DFT results

formula	case	functional	surface energy σ [J m-2]
monoclinic CuF2 (010) surface	thickness t = 11.6 Å	PET-MAD-S 1.6 (machine-learned potential)	0.82